Calculated properties

RuCo₅Cu₂ (P-6m2); DFT (LDA); magnetic moment: 0.94 μB per atom
ScVNO (P4/mmm), fixed LuVNO cell; TPSS; magnetic moment: 0.00 μB per atom
Fe₂Co₄Pd (R3m); TM; magnetic moment: 1.76 μB per atom
copper(II) fluoride (I4/mmm); TM (remark: not the ground state); magnetic moment: 0.00 μB per atom
CuCoAl (P-62m); PBEsol+SOC; magnetic moment: 0.19 μB per atom
CoCu₃Al (I4mm); SCAN+rVV10; magnetic moment: 0.34 μB per atom
MnIr₃Ga₄ (Im-3m); BEEF-vdW (remark: not the ground state); magnetic moment: 0.14 μB per atom
YMn2Co2 (I4/mmm), +1% biaxial strain in the (110) plane, other dimensions held; DFT-PBEsol (remark: doubtful); magnetic moment: 0.00 μB per atom
MnGa4 (Im-3m); MVS (remark: not the ground state); magnetic moment: 0.17 μB per atom
Co₂Pt₃Ni₂ (I4mm), +2.4% uniaxial deformation along [110], cell otherwise fixed; DFT-PBEsol; magnetic moment: 0.85 μB per atom
W₃Cr₃C₂N₄ (P3m1); DFT-PBEsol; magnetic moment: 0.44 μB per atom
Ta₂MnPd₉ (I4/mmm), +2.4% uniaxial deformation along [100], cell otherwise fixed; r²SCAN+rVV10 (remark: not the ground state); magnetic moment: 0.42 μB per atom
Ir3Co (Imm2), spins parallel; DFT-r2SCAN; magnetic moment: 0.78 μB per atom
Mn₂Co₄SiGe (P4/mmm), +2% biaxial (001) strain at constant perpendicular cell length; DFT-PBEsol; magnetic moment: 1.25 μB per atom
VMo₂TaSe₈ (P3m1), +1.5% uniaxial deformation along [11-20], cell otherwise fixed; DFT-HSE06; magnetic moment: 0.13 μB per atom
Ag₂FeCuP₂O₈ (P-4); LDA+U; magnetic moment: 0.36 μB per atom